Computed values

* Ge–O bond cleavage in Ge(OGeH₃)(OH)₂-OGeH₃ (a cluster model of GeO₂) by HF in aqueous solution, associative pathway, 3 additional explicit waters, etchant concentration 1 mol/L: B3LYP-D4/C-PCM (remark: this method missed its lab check) G(top) − G(bottom) at 25 °C for the two points that set the ωB97M-V barrier 43.1 kJ mol⁻¹
* Si nitride Si-N bond cleavage by HF₂⁻ (Si(NHSiH₃)(NH₂)₂-NHSiH₃ cluster, aqueous phase), associative pathway, 3 additional explicit waters, etchant concentration 1 mol/L: B3LYP-D4/C-PCM (remark: this method missed its lab check; probably overstates the barrier, as another protonated group would leave first; ωB97M-V's Si-N barriers are far below those from measured etch rates) G(top) − G(bottom) at 25 °C for the two points that set the ωB97M-V barrier 56.4 kJ mol⁻¹
* Si cluster model Si(SiH₃)(OH)F-SiH₃ undergoing Si-Si oxidation by aqueous peroxyacetic acid, with 3 extra water molecules treated explicitly, 1 mol L⁻¹ etchant, oxidation via a multistep mechanism: B3LYP-D4/C-PCM (remark: this method missed its lab check) G(top) − G(bottom) at 25 °C for the two points that set the ωB97M-V barrier 48.2 kJ mol⁻¹